First-principles data

Crystal & Symmetry & System & Theory & Remark & net spin moment [μ_B/atom] \\
\hline
F$_{6}$NaRh & R-3 & - & WC & - & 0.25 \\
CrNa$_{2}$S$_{4}$Ti & P2/m & - & HSE & - & 0.50 \\
CrNi$_{5}$ & Cmmm & - & optB86b-vdW & - & 0.28 \\
Fe$_{5}$Ga & Cmmm & +1.6% (001) biaxial strain & LDA & - & 1.83 \\
Al$_{3}$MnRh$_{2}$ & P4/mmm & +3% (110) biaxial strain & LDA & - & 0.39 \\
MnO$_{6}$PdSr$_{4}$ & C2/m & - & GAM & - & 0.41 \\
InMn & Pm-3m & - & optB88-vdW+SOC & not the ground state & 1.67 \\
antiperovskite Co$_{3}$InN & - & - & HSE & - & 0.65 \\
H$_{2}$MoSr$_{2}$ & Fmmm & - & optB86b-vdW+SOC & - & 0.81 \\
Ge$_{2}$I$_{6}$Mn & C2/m & - & rVV10 & - & 0.56 \\
F$_{6}$In$_{2}$MnZn & Fm-3m & +2% (110) biaxial strain & OFR2 & - & 0.50 \\
MnPd2Pb & Fm-3m & -1.2% biaxial strain in the (001) plane & r2SCAN+SOC & - & 1.12 \\
Mg2Ru2O8ClF & Cm & - & rev-vdW-DF2 & - & 0.14 \\
NiSbY & P6$_{3}$/mmc & with the lattice vectors of YNiAs & mBEEF & - & 0.00 \\
MnNiO$_{2}$ & Cmmm & - & N12 & - & 1.07 \\
L10 MnNi & - & - & r2SCAN+SOC & - & 2.39 \\
Cl$_{8}$CuPdSr$_{2}$ & Fmmm & - & revTPSS & not the ground state & 0.08 \\
Mn2NiPt9 & P-3m1 & +1.6% biaxial strain in the (0001) plane & GGA-PBEsol & - & 0.78 \\
Co$_{9}$CuPd$_{2}$ & Immm & - & vdW-DF-cx & - & 1.33 \\
AgCoIrNi & Pmm2 & under uniaxial strain of -0.5% in the [010] direction & HSE & - & 1.05 \\
MnSiO3 & R-3 & - & optB88-vdW & - & 0.00 \\
GdYIr3Ga & R3m & at 4 GPa & GGA-PBEsol & - & 1.17 \\
Fe$_{3}$S$_{4}$ & Fd-3m & pressurized to 5 GPa & r²SCAN & doubtful: the run may have ended in a false, metastable or unconverged electronic or spin state & 0.85 \\
CoIrMoW & Pmmm & with the lattice vectors of WMoIrPt & GGA-PBEsol & - & 0.00 \\